Simulation summary

## S substituting for Si at the coincidence interface of Pnma NiSi(010) with Ta-terminated WC-type TaN(0001), areal solute density 1/1.42 nm⁻², commensurate 5:19 surface cells, θ = 7.4°, ε(TaN) = 3.5%, -3%
RPBE results
remark: the same calculation in r2SCAN missed its lab check; an idealized interface, with no sites tried inside the TaN; the fracture surfaces are metastable; the conductor would break within itself first
Rice-Wang strengthening energy per solute atom (positive = strengthening, negative = embrittling), solute remaining on the TaN surface: -2.77 eV

## W at the coincidence interface of Rh(111) with N-terminated TiN(111), one solute atom per 1.00 nm², matched at 16:13 surface cells, rotated by 13.9°, TiN strained by -0.4% and -0.4%
r2SCAN results
remark: this method missed its lab check; an idealized interface, with no sites tried inside the TiN; the host has moments that may be an artifact
Δ(2γ_int) per solute atom in the Rice-Wang model, solute on the Rh fracture surface (negative = embrittling): 0.02 eV
solute-induced change in work of separation, with the solute on the Rh side after fracture: 0.00 J/m2

## Mn replacing Al at the (101)[010] STGB in θ-CuAl2, 0.92 nm² per solute atom
PBEsol results
remark: not checked against measurements; a lower structure of the clean boundary exists
Rice-Wang change in work of separation per solute atom, solute at its most stable site on either fracture surface (negative if embrittling): 0.07 eV

## Ti located at the Σ5 (001) twist grain boundary of fcc Ir, 0.74 nm² per solute atom
RPBE results
remark: only its sign in r2SCAN was checked against measurements
Rice-Wang change in work of separation per solute atom, solute at its most stable site on either fracture surface (negative if embrittling): -0.14 eV

## S at the coincidence interface of Mo(110) with O-terminated α-quartz SiO2(0001), one solute atom per 1.19 nm², matched at 17:6 surface cells, rotated by 4.7°, SiO2 strained by -0.9% and -4.3%
RPBE results
remark: the same calculation in r2SCAN missed its lab check; an idealized interface, with no sites tried inside the SiO2; the partner has distorted; the conductor would break within itself first; the fracture surfaces are metastable; the bare oxygen-rich face may have a lower form
Δ(2γ_int) per solute atom in the Rice-Wang model, solute on the Mo fracture surface (negative = embrittling): -2.16 eV

## Mg at the Σ7 symmetric tilt grain boundary of bcc Mo with boundary plane (321) and tilt axis [-111], 0.93 nm² per solute atom
PBEsol results
remark: only its sign in r2SCAN was checked against measurements
Rice-Wang ΔW_sep per solute, no solute migration to a better surface site after cleavage (< 0 embrittling): -0.72 eV

## B impurity at the (11-21) symmetric tilt boundary with [1-100] tilt axis in hexagonal close-packed Ru, 0.84 nm² per solute atom
RPBE results
remark: only its sign in r2SCAN was checked against measurements
Rice-Wang change in work of separation per solute atom, solute at its most stable site on either fracture surface (negative if embrittling): -1.32 eV

## RhAl (CsCl prototype), Σ3 (112)[1-10] symmetric tilt GB, H interstitial, 0.87 nm² per solute atom
r2SCAN results
remark: not checked against measurements
Rice-Wang change in work of separation per solute atom, solute at its most stable site on either fracture surface (negative if embrittling): -0.78 eV
change in ideal work of separation per area, solute in its most stable free-surface site on either side: -0.14 J/m2
solute segregation energy to the free surface of RhAl, interstitial bulk reference, most favourable site on either fracture surface (negative favours segregation): -1.80 eV

## Pd at the fcc Cu Σ5 (310)[001] symmetric tilt GB, 0.81 nm² per solute atom
r2SCAN results
remark: only its sign was checked against measurements
Rice-Wang ΔW_sep per solute, no solute migration to a better surface site after cleavage (< 0 embrittling): 0.39 eV
areal change in separation energy caused by the solute, with no solute rearrangement to other sites on the fracture surface: 0.08 J/m2

## Si-site As at the symmetric tilt grain boundary with (114) boundary plane and [1-10] tilt axis in C11b MoSi2, 0.81 nm² per solute atom
PBEsol results
remark: not checked against measurements; the fracture surfaces are metastable
Rice-Wang change in work of separation per solute atom, solute at its most stable site on either fracture surface (negative if embrittling): -1.09 eV

## substitutional Ti on the Al site at the Σ3 (111)[1-10] symmetric tilt grain boundary of CsCl-type IrAl, 0.62 nm² per solute atom
r2SCAN results
remark: not checked against measurements; the fracture surfaces are metastable
Rice-Wang ΔW_sep per solute, no solute migration to a better surface site after cleavage (< 0 embrittling): 0.77 eV
areal change in separation energy caused by the solute, with no solute rearrangement to other sites on the fracture surface: 0.20 J/m2
E_seg^FS (substitutional in bulk IrAl → as-cleaved surface site, negative = bound): -0.18 eV

## Ni substituting for Si at the Σ11 (113)[1-10] symmetric tilt grain boundary in fluorite CoSi2, one solute atom per 0.94 nm²
r2SCAN results
remark: not checked against measurements; the host has moments that may be an artifact; the fracture surfaces are metastable
Rice-Wang ΔW_sep per solute, no solute migration to a better surface site after cleavage (< 0 embrittling): 0.81 eV
areal change in separation energy caused by the solute, with no solute rearrangement to other sites on the fracture surface: 0.14 J/m2
E_seg^FS (substitutional in bulk CoSi2 → as-cleaved surface site, negative = bound): -0.64 eV